Simulation summary

With HSE06 on r2SCAN geometries, we obtain for an O atom (neighbours Ga at 1.85 Å (which has 4 O), Zn at 1.90 Å (4 O), Zn at 1.93 Å (3 O); 2.53 Å from the defect) with the most spin in its sphere at an O vacancy holding two H (charge +1; as two H on metals; the missing O was bonded to 1 In and 3 Zn; nearest metals Zn at 1.8 Å, Zn at 2.1 Å, In at 2.1 Å, Zn at 2.6 Å and Zn at 3.5 Å) in amorphous In-Ga-Zn-O (In:Ga:Zn = 1:1:2) (remark: a learned potential made the glass; this form is never the stable one in HSE06) a Ns↑ − Ns↓ in the atom's PAW sphere of 0.004 electrons and a l = 1 projected spin population in the atom's PAW augmentation sphere of 0.119 electrons.
With rev-vdW-DF2, we obtain for Co/Si-terminated CoSi(100) with one Si atom 0.6 Å below the surface replaced by Ga (remark: this method missed its lab check on pure metals; the clean slab may be magnetic) a substitutional impurity formation energy (μ_Ga set by gaseous GaH3 minus 3/2 H2, μ_Si by bulk solid Si) of -1.02 eV.
Calculations on an In atom (neighbours O at 2.11, 2.17, 2.19, 2.19, 2.22 and 2.23 Å; nearest metal Ga at 3.02 Å; 3.42 Å from the defect) at interstitial H (charge 0; as H on metal; nearest metals Ga at 1.9 Å, Zn at 2.6 Å, Ga at 2.7 Å, Ga at 2.8 Å and In at 2.9 Å) in amorphous In-Ga-Zn-O (In:Ga:Zn = 2:1:1) with DFT-r2SCAN (remark: a learned potential made the glass; this method's Ga and In couplings were 30 to 70% too small in two measured radicals; the isotropic part lacks core polarization; this form is never the stable one in HSE06) yield a ¹¹⁵In isotropic hyperfine coupling constant of -39.5 MHz, a ¹¹⁵In HFCC (smallest-magnitude principal component) of -38.5 MHz, a ¹¹⁵In hyperfine interaction along the principal axis of second-strongest coupling of -39.4 MHz and a largest-magnitude principal value of the ¹¹⁵In hyperfine tensor of -40.8 MHz.
With r2SCAN+rVV10, we obtain for ruthenium adatom on a free-standing trigonal-prismatic (2H) MoSe2 monolayer (remark: the same atoms are lower as another defect; such values missed their lab check) a trap level Et − Ev (1+/0) of 0.39 eV, a trap depth Ec − Et (1+/0) of 1.18 eV, an ε(+1/0) vs. vacuum of -5.19 eV, a trap level Et − Ev (0/1-) of 1.45 eV, a trap depth Ec − Et (0/1-) of 0.12 eV and an ε(0/-1) vs. vacuum of -4.13 eV.